{"compound": "Bi3GaS3Te2Se", "space_group": "Pm", "method": "r2SCAN50", "remark": "doubtful: it includes the strain energy of another functional's geometry", "E_mix (ref. Bi3GaS3Te3 and Bi3GaS3Se3, both Pm) [meV atom⁻¹]": -3.494}
{"compound": "Bi3GaS3TeSe2", "space_group": "Pm", "method": "HSE06", "remark": "doubtful: it includes the strain energy of another functional's geometry", "E_mix (ref. Bi3GaS3Te3 and Bi3GaS3Se3, both Pm) [meV atom⁻¹]": 1.054}